First-principles data

r2SCAN run on SrCaIn₄O₈ [No. 216] finished: ε(0) = 9.5
r2SCAN run on Hg6MgS2Se5 [R3m] finished: volume per atom = 28.0 Å^3/atom